Calculated properties

harmonic transition-state theory on RPBE//rev-vdW-DF2 gives CH3CH2OH(ads) → CH2CH2OH(ads) + H(ads) on Ru(0001) at a CO precoverage of 9.8 nm⁻² (lateral cell area: 1.02 nm²) (remark: the reactant is unbound in this method, so this means little) a log₁₀ of the forward rate constant k_f (s⁻¹) at 200 °C of -4.0, a log₁₀ of the forward rate constant k_f (s⁻¹) at 300 °C of -1.2 and a log₁₀ of the forward rate constant k_f (s⁻¹) at 400 °C of 0.8.

harmonic transition-state theory on RPBE//rev-vdW-DF2 gives the reaction HI* + F* → HF* + I* on Mo(110) precovered with 10.7 F per nm² (1.12 nm² cell) (remark: an adsorbed state may be short-lived; the layer rearranges into a higher form than its reference, and a lower one may exist; the layer has a lower arrangement that the search missed) a log10 of the forward rate coefficient in s⁻¹ per surface site at 200 °C, for unit coverages of the reactants of 9.1, a log10 of the forward rate coefficient in s⁻¹ per surface site at 300 °C, for unit coverages of the reactants of 9.7, a log10 of the forward rate coefficient in s⁻¹ per surface site at 400 °C, for unit coverages of the reactants of 10.1 and a log₁₀(k_−1/s⁻¹), reverse step, per site with θ = 1 for each reacting adsorbate, T = 300 °C of 1.8.

harmonic transition-state theory on RPBE//rev-vdW-DF2 gives the reaction Ir(C2H4)2(Cp)* → Ir(C2H4)(Cp)* + C2H4* on Ir(211) precovered with 7.7 CO per nm² (lateral cell area: 1.82 nm²) (remark: may be too fast, as any rise to the separated fragments isn't counted; the reactant is unbound in this method, so this means little) a log₁₀ of the forward rate constant k_f (s⁻¹) at 200 °C of 12.2, a log₁₀ of the forward rate constant k_f (s⁻¹) at 300 °C of 12.4 and a log₁₀ of the forward rate constant k_f (s⁻¹) at 400 °C of 12.5.

harmonic transition-state theory on r2SCAN+rVV10//rev-vdW-DF2 gives the reaction Ni(tmeda)Cl2* + Al* → Ni(tmeda)Cl* + AlCl* on Al/Ni-terminated NiAl(110) precovered with 12.2 Al per nm² (1.64 nm² cell, tmeda: tetramethylethylenediamine) (remark: the same calculation in rev-vdW-DF2 missed its lab check on clean surfaces' barriers; an adsorbed state may be short-lived; it may split as it lands; the surface itself rearranges; may be too fast, as any rise to the separated fragments isn't counted) a log10 of the forward rate coefficient in s⁻¹ per surface site at 200 °C, for unit coverages of the reactants of 6.6, a log10 of the forward rate coefficient in s⁻¹ per surface site at 300 °C, for unit coverages of the reactants of 7.6 and a log10 of the forward rate coefficient in s⁻¹ per surface site at 400 °C, for unit coverages of the reactants of 8.3.

harmonic transition-state theory on optB88-vdW//rev-vdW-DF2 predicts that the reaction Hf(cyclo[C(CH2)CHCHCHCH])(MeCp)* → Hf(MeCp)* + cyclo[C(CH2)CHCHCHCH]* on Hf/N-terminated HfN(100) (remark: the same calculation in rev-vdW-DF2 missed its lab check on barriers; an adsorbate's ring lies on the surface, and has nearly left its metal; the barrier may be far too high, as the path may not begin at the reactant's lowest pose; DFT didn't follow the whole path) has a log₁₀ of the forward rate constant k_f (s⁻¹) at 200 °C of -2.3, a log₁₀ of the forward rate constant k_f (s⁻¹) at 300 °C of 0.4 and a log₁₀ of the forward rate constant k_f (s⁻¹) at 400 °C of 2.3.

harmonic transition-state theory on rev-vdW-DF2 gives the reaction Ti(N(CH3)2)3(Cp)* → Ti(CH3NCH2)(N(CH3)2)2(Cp)* + H* on Si-terminated C54-TiSi2(111) precovered with 17.6 Ti per nm² (1.82 nm² cell) (remark: this method missed its lab check on clean surfaces' barriers; the program warned about an electronic state; an adsorbed state may be short-lived; may be too fast, as any rise to the separated fragments isn't counted) a log₁₀ of the forward rate constant k_f (s⁻¹) at 200 °C of 10.7, a log₁₀ of the forward rate constant k_f (s⁻¹) at 300 °C of 11.0 and a log₁₀ of the forward rate constant k_f (s⁻¹) at 400 °C of 11.2.

harmonic transition-state theory on optB88-vdW//rev-vdW-DF2 predicts that the step Al(CH3)3I* → Al(CH3)2I* + CH3* on the θ phase of CuAl2, (101) facet, Al/Cu-terminated (remark: the same calculation in rev-vdW-DF2 missed its lab check on barriers) has a log₁₀ of the forward rate constant k_f (s⁻¹) at 200 °C of 5.8, a log₁₀ of the forward rate constant k_f (s⁻¹) at 300 °C of 7.0 and a log₁₀ of the forward rate constant k_f (s⁻¹) at 400 °C of 7.9.

harmonic transition-state theory on optB88-vdW//rev-vdW-DF2 gives the reaction TaBr* → Ta* + Br* on Al-terminated Al3Ta(110) precovered with 2.9 I per nm² (lateral cell area: 1.4 nm²) (remark: the same calculation in rev-vdW-DF2 missed its lab check on clean surfaces' barriers; an adsorbed state may be short-lived) a log₁₀ of the forward rate constant k_f (s⁻¹) at 200 °C of 8.8, a log₁₀ of the forward rate constant k_f (s⁻¹) at 300 °C of 9.5, a log₁₀ of the forward rate constant k_f (s⁻¹) at 400 °C of 10.0 and a log₁₀(k_−1/s⁻¹), reverse step, per site with θ = 1 for each reacting adsorbate, T = 300 °C of 10.3.